Computed values

compound & case & method & remark & result \\
\hline
clean m-HfO$_2$($\bar{1}$11) & F atom (in C4F5; bonded to C, and to Hf of the surface) of reacted hexafluorobutadiene (split into C4F5 (on Hf and O) and F (on Hf)), adsorbed at an areal density of 0.76/nm² & HSE06 ΔSCF on r2SCAN+rVV10 geometries & not checked against measurements; other products may be lower & ΔBE F 1s vs. gaseous C$_4$F$_6$ reference (F bonded to C, r(F–C) 1.35 Å) -0.79 eV \\
hydroxyl-covered monoclinic ZrO$_2$($\bar{1}$11) with a bridging OH density of 4.5 × 10¹⁴ cm⁻² & F atom (bonded to Si) of intact adsorbed SiF4, adsorbed at an areal density of 0.75/nm² & HSE06 ΔSCF on r2SCAN+rVV10 geometries & not checked against measurements; a bond of the surface opens & F 1s binding energy minus that of F bonded to Si in gaseous SiF$_4$ -4.52 eV \\